{"compound": "amorphous indium-gallium oxide (1:1 In:Ga)", "system": "In atom (bonded to 6 O; 3.20 Å from the defect) at an O vacancy (charge +2; the missing O was bonded to 1 In and 2 Ga; nearest metals Ga at 1.8 Å, In at 2.3 Å, Ga at 2.7 Å, Ga at 2.8 Å and In at 3.2 Å)", "method": "DFT-r2SCAN", "remark": "not checked against measurements; a learned potential made the glass; includes a lasting rearrangement of the glass; without the cell's charged background, about 0.2 eV higher per unit of positive charge; with the core hole its sign may differ", "initial-state ΔBE(In 1s) vs. the In mean in the defect-free film [eV]": -0.26, "initial-state In 1s core-level binding energy shift relative to the same atom in the defect-free structure [eV]": -0.18}
{"compound": "interstitially dissolved carbon at the asymmetric 70° boundary between (10 -6 -4 1) and (8 -6 -2 -9) facing planes in hcp ruthenium", "system": "site ranked 29 of 94 from the most stable by a learned potential, 0.99 solute atoms per nm²", "method": "PBEsol + Landauer transport", "remark": "the same calculation in r2SCAN missed its lab check on pure metals' clean boundaries", "RA_doped − RA_clean [fΩ m²]": 0.093, "specific resistance [fΩ m²]": 0.856, "1 − T̄ for electrons incident from the (10 -6 -4 1) grain (T̄ = mean transmission probability) [%]": 54.6, "1 − T̄ for electrons incident from the (8 -6 -2 -9) grain (T̄ = mean transmission probability) [%]": 60.1, "specific Landauer conductance (per unit area) [×10¹⁵ S/m²]": 0.6700}
{"compound": "bare Mo(110) surface", "system": "N atom (bonded to H and 2 C, and to Mo of the surface) of intact adsorbed imidazole, coverage 0.89 per nm²", "method": "PBEsol ΔSCF on r2SCAN+rVV10 geometries", "remark": "its lab check passed, but had no case like this", "N 1s binding energy (referenced to the Fermi level, calibrated to one measured line) [eV]": 399.89}
{"compound": "an isolated pair of neutral Ne and Xe atoms", "system": "lowest electronic state found, head-on collision, by centre-of-mass energy", "method": "scalar-relativistic CCSD(T)", "remark": "the same calculation in r2SCAN missed its lab check on noble gases' repulsion below 80 eV", "turning-point distance for a collision energy of 1000 eV [Å]": 0.509, "turning-point distance for a collision energy of 3000 eV [Å]": 0.3379}
{"compound": "amorphous indium-zinc oxide (1:1 In:Zn)", "system": "O atom (bonded to 3 In and 1 Zn at 2.01 to 2.32 Å), defect-free, quenched sample 1", "method": "DFT-r2SCAN", "remark": "such values missed their lab check; a learned potential made the glass", "C_Q (e²qQ/h) of ¹⁷O [MHz]": 2.76, "electric field gradient asymmetry parameter": 0.72}
{"compound": "gas-phase dissociative ionization e⁻ + Ru(allyl)(CO)2 → Ru(allyl)(CO) + CO⁺ + 2 e⁻", "method": "r2SCAN-D4//ωB97X-D3(BJ)", "remark": "not checked against measurements", "0 K thermochemical limit for the reaction [eV]": 16.14}
{"compound": "a single Pd adatom at a close-packed step of W(110)", "method": "transition-state theory on PBEsol with r2SCAN+rVV10's prefactor", "remark": "the same calculation in r2SCAN+rVV10 missed its lab check on barriers", "terrace hopping rate per path at 25 °C [s⁻¹]": 2400, "terrace hopping rate per path at 100 °C [s⁻¹]": 130000, "terrace hopping rate per path at 250 °C [s⁻¹]": 1.3e+07, "terrace hopping rate per path at 400 °C [s⁻¹]": 1.6e+08}
{"compound": "gaseous BHEt2", "system": "name: diethylborane", "method": "PBE0-D3(BJ)//ωB97X-D3(BJ)", "vertical ionization potential [eV]": 10.17, "adiabatic ionization energy [eV]": 9.33}